Simulation summary

At the LAK on r2SCAN geometries level, a Ga atom (bonded to 5 O; 3.26 Å from the defect) at an O vacancy (charge 0; the missing O was bonded to 2 In and 1 Ga; nearest metals In at 1.8 Å, In at 2.3 Å, Ga at 3.0 Å, Ga at 3.1 Å and Ga at 3.3 Å) in amorphous In-Ga oxide (In:Ga = 1:1) (remark: such values missed their lab check; a learned potential made the glass) shows a quadrupole coupling C_Q of ⁷¹Ga of 19.1 MHz. According to HSE06 on r2SCAN geometries, a Ga atom (bonded to 5 O; 2.85 Å from the defect) at interstitial H (charge -1; as H on metal; nearest metals Ga at 1.6 Å, Ga at 1.7 Å, Ga at 2.9 Å, Ga at 3.1 Å and Ga at 3.2 Å) in amorphous In-Ga-Zn oxide (In:Ga:Zn = 1:4:1) (remark: such values missed their lab check; a learned potential made the glass; usually not the lowest form at this charge) has a quadrupole coupling C_Q of ⁷¹Ga of 9.5 MHz.